InAl4As5 in P21 by r2SCAN+rVV10 -> D_calc 4.19 g/cm3, formation energy ΔE_cp relative to the most competing phases 6 meV/atom, E_coh 3.84 eV/atom
Ge3MoN3 in No. 2 by r2SCAN -> D_calc 5.86 g/cm3, formation energy ΔE_cp relative to the most competing phases 71 meV/atom, E_coh 4.71 eV/atom, N(E_F) 0.12 per eV per atom
Th2COTe in Cccm by r2SCAN+rVV10 -> D_calc 9.27 g/cm3, formation energy ΔE_cp relative to the most competing phases 10 meV/atom, E_coh 7.19 eV/atom
Fe3La3V4 in No. 194 by r2SCAN -> D_calc 6.72 g/cm3, formation energy ΔE_cp relative to the most competing phases 297 meV/atom, E_coh 4.22 eV/atom, N(E_F) 1.14 per eV per atom
Se3SiSn in No. 9 by rev-vdW-DF2 -> D_calc 4.38 g/cm3, formation energy ΔE_cp relative to the most competing phases 44 meV/atom
F3RbV in No. 194 by r2SCAN -> D_calc 3.96 g/cm3, formation energy ΔE_cp relative to the most competing phases 75 meV/atom, E_coh 4.63 eV/atom
P2ScW in No. 143 by r2SCAN+rVV10 -> D_calc 7.09 g/cm3, formation energy ΔE_cp relative to the most competing phases 177 meV/atom, E_coh 5.82 eV/atom, N(E_F) 0.26 per eV per atom
Au3Mn2Sb3 in No. 160 by r2SCAN+rVV10 -> D_calc 9.58 g/cm3, formation energy ΔE_cp relative to the most competing phases 98 meV/atom, E_coh 3.45 eV/atom, N(E_F) 0.27 per eV per atom